DFT results

Compound  Case  Method  Remark  ΔE_max of the proposed path vs. adsorbed reactant [eV]
MoO2Br2(a) → MoO2Br(a) + Br(a) on the Mo(110) surface with a preadsorbed silicon density of 10.7 atoms/nm²  periodic surface cell of 1.12 square nanometres  r2SCAN+rVV10//rev-vdW-DF2  the same calculation in rev-vdW-DF2 missed its lab check on clean surfaces' barriers; an adsorbed state may be short-lived; no saddle, as the path falls straight to the products; the top lies below the separated reactants or products  -0.03